{"formula": "Ca2MnO4", "case": "(010)-oriented slab, ≈14-Å-thick layer with the outermost Ca substituted by Pb, indices in the ordered crystal's lattice basis", "xc": "r2SCAN", "net magnetization [μB per atom]": 0.43}